γ-Si3N4 by vdW-DF-cx => energy difference ΔE with respect to the I-43d phase -38.69 meV per atom